compound & space group & system & theory & density of states within about 0.2 eV of the Fermi level [states/eV per atom] & energy relative to the unstrained cell [meV/atom] & uniaxial stress, positive in tension [GPa] \\
\hline
intermetallic TiW$_2$Al$_5$ & P4/mmm & +0.5% uniaxial strain along [110] & r2SCAN meta-GGA & 0.548 & 0.283 & 1.327 \\